Computed values

T2-W5SiB2 by DFT (PBE) -> magnetic moment 0.00 μB per atom